DFT results

crystal & space group & system & method & remark & E_surf [J m⁻²] & experiment \\
\hline
(11-20)-oriented Al2PAs surface & R3m & 5.9 Å film & PBEsol & - & 0.94 & - \\
(0 1 0)-oriented CoNiGe2 surface & Pmc2_1 & 11.9 Å film & PET-OMAD-S (machine-learned potential) & - & 2.12 & - \\
(0001)-oriented 2H-silver surface & - & 14.5 Å film & PBE & - & 0.74 & Ag (Fm-3m): mean surface energy 1.14 J/m² \\
baddeleyite (zirconia) & - & (0 1 0) surface, 7.9 Å film & PET-OMAD-S+D3(BJ) (machine-learned potential) & - & 3.02 & ZrO2 (monoclinic, P21/c): mean surface energy 2.9 J/m² (surface enthalpy, hydrated surface, averaged over facets, calorimetry on nanoparticles) \\
(10-11)-oriented CdAl4 surface & R-3m & 7.5 Å film & SevenNet-0 (machine-learned potential) & - & 0.51 & - \\
TaNbW2Mo2 & Amm2 & (010) surface, 4.5 Å film & PBEsol & - & 3.05 & - \\
(11-20)-oriented magnesium phosphide surface & P-3m1 & 6.2 Å film & PET-OMat-S (machine-learned potential) & - & 0.86 & - \\
(11-20)-oriented Si2CGe surface & P3m1 & 5.1 Å film & WC & - & 0.79 & - \\
(11-20)-oriented In3Ga2P2As3 surface & R3m & 4.1 Å film & r2SCAN & - & 0.50 & - \\
(1 1 0)-oriented bcc indium surface & - & 5.4 Å film & MACE-MPA-0 (machine-learned potential) & - & 0.36 & In (I4/mmm): mean surface energy 0.63 J/m² (generally measured just below melting point) \\
(1 1 0)-oriented zirconium monosulfide surface & P4/nmm & 5.1 Å film & SevenNet-0 (machine-learned potential) & - & 0.38 & - \\
In2CO & P3m1 & (11-20) surface, 7.4 Å film & PBEsol & doubtful: it includes the strain energy of another functional's geometry & 1.05 & - \\
(0 1 0)-oriented MgCd3S2Se2 surface & Cm & 4.2 Å film & PET-OMat-S (machine-learned potential) & - & 0.28 & - \\
TaMo2 & Fmmm & (100) surface, 4.8 Å film & r2SCAN & - & 3.49 & - \\
(0 1 0)-oriented Ca4CTeI2 surface & C2/m & 6.2 Å film & SevenNet-l3i5 (machine-learned potential) & - & 0.13 & - \\
(0 1 0)-oriented WRuP2 surface & Pmn2_1 & 11.6 Å film & PET-MAD-S 1.6 (machine-learned potential) & - & 2.39 & - \\